Computed values

nickel zinc germanide NiZnGe in P4/nmm by r²SCAN → bare conduction-electron plasma energy Ep 6.17 eV, lowest-energy plasmon 16.12 eV, localized surface plasmon resonance quality factor −ε1/ε2 at 633 nm 0.04, αs (opaque sample) 39 %, daylight transmittance of a 10 nm film 32 %, hyperbolic spectral bandwidth Δ(ħω) 0.00 eV
Mg3IrSn3 intermetallic in P63/mmc by r²SCAN → bare conduction-electron plasma energy Ep 3.72 eV, smallest principal Drude plasma energy ħω_p 3.06 eV, lowest-energy plasmon 13.50 eV, localized surface plasmon resonance quality factor −ε1/ε2 at 633 nm 0.41, αs (opaque sample) 34 %, daylight transmittance of a 10 nm film 17 %
copper indium silicide Cu2InSi in P21/m by r²SCAN → bare conduction-electron plasma energy Ep 6.45 eV, smallest principal Drude plasma energy ħω_p 6.02 eV, lowest-energy plasmon 14.02 eV, localized surface plasmon resonance quality factor −ε1/ε2 at 633 nm 0.48, αs (opaque sample) 29 %, daylight transmittance of a 10 nm film 16 %
PdCu3Au7 intermetallic in P3m1 by r²SCAN → bare conduction-electron plasma energy Ep 6.44 eV, smallest principal Drude plasma energy ħω_p 5.29 eV, localized surface plasmon resonance quality factor −ε1/ε2 at 633 nm 0.74, αs (opaque sample) 29 %, daylight transmittance of a 10 nm film 34 %, hyperbolic spectral bandwidth Δ(ħω) 0.00 eV
V2CrFe in P4/mmm by r²SCAN → bare conduction-electron plasma energy Ep 4.80 eV, lowest-energy plasmon 10.52 eV, αs (opaque sample) 43 %, daylight transmittance of a 10 nm film 16 %, hyperbolic spectral bandwidth Δ(ħω) 0.00 eV, average interband contribution to Im(ε) in the 800–2500 nm range 31
yttrium scandium sulfide Y3ScS4 in Cmmm by r²SCAN → bare conduction-electron plasma energy Ep 6.28 eV, lowest-energy plasmon 2.98 eV, width of the transparency window above the plasmon 0.00 eV, localized surface plasmon resonance quality factor −ε1/ε2 at 633 nm 3.9, αs (opaque sample) 22 %, daylight transmittance of a 10 nm film 78 %
SrNiGeSi2 in I4mm by r²SCAN → bare conduction-electron plasma energy Ep 4.62 eV, smallest principal Drude plasma energy ħω_p 3.55 eV, lowest-energy plasmon 15.46 eV, αs (opaque sample) 42 %, daylight transmittance of a 10 nm film 23 %, hyperbolic spectral bandwidth Δ(ħω) 0.00 eV
Y3Rh2Ag in P4/mmm by r²SCAN → bare conduction-electron plasma energy Ep 5.01 eV, smallest principal Drude plasma energy ħω_p 4.71 eV, lowest-energy plasmon 11.33 eV, localized surface plasmon resonance quality factor −ε1/ε2 at 633 nm 0.57, αs (opaque sample) 40 %, daylight transmittance of a 10 nm film 47 %